First-principles data

When ScAl3N4 (Pm-3m) (+3% uniaxial strain along [110]) is calculated with LDA, the E$_{strain}$ is 11.76 meV atom⁻¹ and the σ$_{uniaxial}$ (tensile > 0) is 13.62 GPa.
When MgAl$_{2}$CGe (No. 156) (uniaxial [0001] strain of +2.4%) is calculated with PET-OMat-S (machine-learned potential), the E$_{strain}$ is 1.900 meV atom⁻¹ and the σ$_{uniaxial}$ (tensile > 0) is 1.683 GPa.